a free-standing (110) film of 6 cation layers cut from rutile (P42/mnm) SnO2, 2×1 cell, bare, doped with 1 Ti for Sn per 43 Å² cell, dopants in the second cation layer by r2SCAN on r2SCAN+rVV10 geometries (remark: not checked against measurements) → solution energy (taking up rutile TiO2 and giving off rutile SnO2) 0.233 eV per Ti, change on doping in the vacuum-level step (face near the dopants minus far face) 0.16 eV
substrate-free HfO2 film 6 cation layers thick, cut parallel to the (001) plane of the monoclinic P21/c crystal, 1 Ti_Hf in a bare 2×1 cell of 53 Å², dopants in the first cation layer by LDA on r2SCAN+rVV10 geometries (remark: not checked against measurements; includes a lasting rearrangement of the host) → solution energy (taking up rutile TiO2 and giving off monoclinic HfO2) -0.689 eV per Ti, change on doping in the vacuum-level step (face near the dopants minus far face) 0.31 eV